## aqueous cleavage of the Hf-O bond of HfF$_{3}$-OSi(OH)$_{3}$ (a cluster model of a silicate of Hf) by acid hydrolysis with H$_{3}$O⁺, 3 further explicit waters, etchant at 1 mol/L, hydrolysis
ωB97M-V/SMD//B3LYP-D4 results
remark: this method missed its lab check; B3LYP-D4 and ωB97M-V disagree, so the saddle may be misplaced; the metal has fewer neighbors than in many solids, so may react far more easily than its film; the metal may hold too few waters; ωB97M-V's barriers on metals are below measured ones; forms with a further bridge, which can be much lower, were left out
effective activation Gibbs energy at 25 °C (maximum rise above the lowest preceding minimum, reactants included): 10.2 kJ mol⁻¹
log10 of the reaction rate per bond in 1/s from the Eyring equation at 25 °C with 1 M etchant: 11.0

## diamond cubic Si in Fd$\bar{3}$m, #227, substitutional gold atom neighboring an oxygen interstitial, net spin 0 μB at charge +1 and 1 μB at charge 0
DD-r²SCAN results
remark: such values missed their lab check
photon energy of vertical emission on electron capture at charge +1, if radiative: 0.80 eV
vertical defect-to-conduction-band transition energy, initial charge 0: 0.98 eV
vertical optical emission energy, defect to valence band, charge 0 before capture: 0.17 eV
E$_{abs}$ for hole photoemission to the valence band from q = +1 (vertical): 0.35 eV

## bixbyite In2O3 in Ia-3, C on O's site next to interstitial H, net spin 1 μB at charge 0 and 0 μB at charge -1
HSE06 hybrid DFT results
remark: one charge is never the lowest (negative U); such values missed their lab check
ΔE$_{rel}$ at q = 0, initial geometry q = -1: 0.84 eV
Huang–Rhys factor in charge state 0, starting from the geometry of charge state -1: 23
ħω_eff, charge state q = 0, along the 0/-1 configuration coordinate: 32 meV
ΔE$_{rel}$ at q = -1, initial geometry q = 0: 1.01 eV
Huang–Rhys factor in charge state -1, starting from the geometry of charge state 0: 24
ħω_eff, charge state q = -1, along the 0/-1 configuration coordinate: 37 meV

## 3C-SiC in F-43m, Cr on Si's site, 3C polytype, charge +1, spin 1/2, about D2d symmetry, nucleus: Si with 4 C at 1.88 to 1.92 Å, 3.09 Å from the atom with the most spin, mean of 4 alike
PBEsol on HSE06 geometries results
spin density integrated over the atom's Voronoi cell: -0.001 electrons

## Si$_{0.5}$Ge$_{0.5}$(100)-(2×1):H (one H per dimer atom), etch step (*Ge)2(*SiH)Ge• + C2F6(g) → (*Ge)2(*SiH)GeF + CF3(CF2)(g) (the dangling bond taking F from C2F6), 1.22 nm² cell
r²SCAN+rVV10 results
remark: its k-points omit Γ, so the gap may be too wide; one random arrangement of the alloy
vacuum-aligned lowest unoccupied level of the product slab, free of gaseous products: -3.73 eV

## baddeleyite-type HfO$_{2}$, barium replacing hafnium neighboring sulfur replacing oxygen, charge +2, on the O site with 3 Hf at 2.04 to 2.14 Å, atom: Ba with 9 O at 2.34 to 3.15 Å and 1 S at 3.14 Å, part of the defect
r2SCAN meta-GGA results
Ba Bader charge q (ground state): 1.57 e

## Cu_Si at the coincidence interface of tetragonal MoSi$_{2}$(110) with elemental Ti(0001), one solute atom per 0.71 nm², matched at 4:9 surface cells, rotated by 0.1°, Ti strained by 2.8% and 2.5%
RPBE results
remark: the same calculation in r2SCAN missed its lab check; an idealized interface, with no sites tried inside the Ti; a lower structure may exist; a lower, rearranged form isn't counted; the conductor would break within itself first
change in Griffith work of interfacial separation per solute atom (Rice-Wang, negative if embrittling), solute on the MoSi$_{2}$ fracture surface: -0.96 eV

## Ta-terminated (0001) face of θ-TaN, ordered monolayer of the carboxylic acid C19H38O2 (R-COOH → RCOO* + ½ H2, R = octadecyl)
BEEF-vdW on rev-vdW-DF2 geometries results
remark: not checked against measurements; the uncoated surface has a lower, rebuilt form; a small difference, which magnifies errors; at one density or more, a carboxylate has bent over, and binds through its carbon too; at one density or more, a packing with broken molecules is lower, so the layer may not last
reaction energy per additional molecule as coverage goes from 3.84 to 4.48 nm⁻² (negative if favourable): -2.2 eV

## amorphous oxide of In and Zn in the atomic ratio 2:1, O atom (bonded to 2 In and 1 Zn; 3.98 Å from the defect) at interstitial H (charge -1; as a hydroxyl; nearest metals In at 2.4 Å, In at 2.7 Å, In at 2.7 Å, In at 3.3 Å and In at 3.4 Å)
r2SCAN meta-GGA results
remark: such values missed their lab check; a learned potential made the glass; it may ionize in a larger cell; metals trap two of the electrons, and in HSE06 such forms are almost never as stable as charge +1
nuclear quadrupole coupling constant C_Q of ¹⁷O: 4.66 MHz
EFG asymmetry parameter η: 0.40

## reaction MoHCp(CO)3* + H* → MoH(CO)3* + CpH* on Mo(110) precovered with 11.4 H per nm², 1.75 nm² cell
optB88-vdW//rev-vdW-DF2 results
remark: the same calculation in rev-vdW-DF2 missed its lab check on clean surfaces' barriers; it may split as it lands; the barrier may be far too high, as the path may not begin at the reactant's lowest pose; the path's real top is probably higher; only an estimate, as no saddle converged
E$_{TS}$ − E$_{IS}$, with the reactants adsorbed separately as the initial state: 3.94 eV

## IrH$_{2}$F$_{4}$ + SiH$_{4}$ → IrH$_{3}$F$_{3}$ + SiH$_{3}$F (gas-phase ligand exchange)
PW6B95-D3(BJ)//ωB97X-D3(BJ) results
remark: not checked against measurements; a species has a lower, rearranged form; strong spin-orbit coupling is left out; a species is a high-lying quartet, not what would really form
heat of reaction ΔH at 298 K: -51.2 kJ mol⁻¹

## cubic Y$_{2}$O$_{3}$ in Ia$\bar{3}$, #206, hafnium replacing yttrium neighboring a native oxygen interstitial, in its lowest form at each charge
DD-r²SCAN results
remark: not checked against measurements
(-1/-2) charge transition level above the VBM: 6.35 eV
pressure coefficient of ε(-1/-2) − E$_{V}$: 24 meV/GPa
pressure dependence of the (-1/-2) level depth below E$_{C}$, d(E$_{C}$ − E$_{T}$)/dP: 6 meV/GPa